When the point defect Si_Al in Ga₂AlNP₂ in #119 (1 in every 5 substituted) is calculated with HSE06, the calculated widest band gap in the vicinity of the Fermi level is 1.249 eV and the calculated electronic gap between occupied and empty levels is 0.000 eV.